Simulation summary

Crystal & Symmetry & System & Functional & Computed band gap [eV] \\
\hline
Al2TiO5 & Pnnm & +2% biaxial strain in the (010) plane & DFT (r2SCAN) & 4.14 \\